Relaxed structures from a DFT study of these cases:
- bulk polar (Pca21) ZrO2; stress-free
- bulk hcp Ru; stress-free
- a shorted capacitor of polar (Pca21) ZrO2 (111) between Ru(0001) electrodes; 6 cation planes thick, hcp Ru strained to fit the film, abrupt single-domain model

They can include metastable forms, forms that only their symmetry keeps from distorting, and reference structures, such as a clean host or a free molecule. Many lattices were held, and may come from another functional. Learned potentials proposed many of the starting structures, and made any amorphous part.

A periodic stack of film and electrode (47 O, 42 Ru and 24 Zr atoms), relaxed in r2SCAN+rVV10 with its third lattice vector free:
113
Lattice="-3.5037 6.2559 0 -7.3049 0 0 1.7425 1.4943 30.8245" pbc="T T T"
Zr -8.984 3.219 0.145
O -3.549 1.987 0.483
O -9.062 5.408 0.943
O -6.936 2.918 0.961
O -0.645 0.407 1.721
O -4.598 3.787 1.912
O -6.842 6.245 2.081
O -1.849 3.208 2.264
O -5.502 1.162 2.802
Zr -3.568 2.051 2.768
Zr -7.306 2.102 2.899
Zr -8.704 5.29 3.001
Zr -5.18 5.352 3.089
O -6.978 4.118 3.513
O -1.746 1.218 3.832
O -3.214 5.105 3.898
O -4.124 2.568 4.648
O -8.088 5.876 4.961
O -6.855 2.13 5.087
O -5.358 5.34 5.237
O -1.702 3.32 5.711
Zr -7.038 4.157 5.768
Zr -1.404 1.169 5.919
Zr -3.509 4.234 5.861
Zr -5.169 1.231 6.056
O -3.173 6.247 6.442
O -3.205 1.047 6.84
O -5.225 3.331 6.812
O -7.645 4.723 7.644
O -0.749 1.789 7.863
O -3.022 4.296 8.07
O -5.336 1.16 8.237
O -5.205 5.439 8.593
Zr -3.283 6.319 8.686
Zr -6.992 6.367 8.834
Zr -4.878 3.308 8.904
Zr -1.348 3.394 8.977
O -3.143 2.143 9.414
O -6.688 3.149 9.805
O -0.314 0.579 10.567
O -4.253 3.969 10.797
O -6.56 6.357 10.957
O -1.539 3.48 11.101
O -5.194 1.323 11.525
Zr -3.231 2.2 11.614
Zr -6.999 2.262 11.746
Zr -8.361 5.444 11.882
Zr -4.846 5.518 11.993
O -6.602 4.266 12.404
O -1.475 1.409 12.666
O -2.886 5.426 12.793
O -3.939 2.903 13.341
O -7.638 6.137 13.756
O -6.594 2.218 13.891
O -5.013 5.586 14.181
O -1.333 3.611 14.35
Zr -6.742 4.338 14.647
Zr -3.209 4.331 14.719
Zr -4.884 1.412 14.83
Zr -1.035 1.361 14.777
O -2.932 1.802 15.439
O -2.748 6.408 15.403
O -5.014 3.454 15.513
Ru -9.385 6.744 17.434
Ru -3.055 1.484 17.475
Ru -0.518 2.418 17.517
Ru -5.185 3.323 17.528
Ru -7.266 5.038 17.492
Ru -4.6 5.95 17.546
Ru -2.493 4.16 17.578
Ru -4.705 1.75 19.496
Ru -6.161 6.228 19.542
Ru -3.522 7.138 19.549
Ru -2.056 2.646 19.571
Ru -6.756 3.573 19.567
Ru -4.097 4.445 19.572
Ru -1.472 5.349 19.575
Ru -3.154 1.468 21.636
Ru -0.497 2.366 21.65
Ru -5.18 3.245 21.637
Ru -4.598 5.949 21.646
Ru -9.263 6.849 21.638
Ru -2.543 4.154 21.657
Ru -7.223 5.058 21.653
Ru -4.703 1.751 23.778
Ru -2.051 2.651 23.767
Ru -6.756 3.548 23.777
Ru -4.117 4.435 23.757
Ru -1.475 5.346 23.788
Ru -6.163 6.218 23.777
Ru -3.509 7.128 23.791
Ru -3.119 1.478 25.849
Ru -2.554 4.153 25.846
Ru -0.514 2.347 25.906
Ru -5.193 3.26 25.85
Ru -7.247 5.025 25.903
Ru -4.573 5.927 25.871
Ru -1.968 6.835 25.935
Ru -4.082 4.443 27.837
Ru -6.131 6.197 27.846
Ru -4.591 1.856 27.887
Ru -2.058 2.633 27.871
Ru -6.734 3.482 27.909
Ru -1.532 5.323 27.957
Ru -3.606 7.082 27.995
O -6.119 5.969 29.81
O 0.672 3.104 29.944
O -3.905 2.532 29.976
O -1.568 5.679 30.058
O -3.757 6.838 30.356
Zr -3.47 4.667 30.708
Zr -1.795 7.69 30.693
Zr -5.628 7.713 30.775
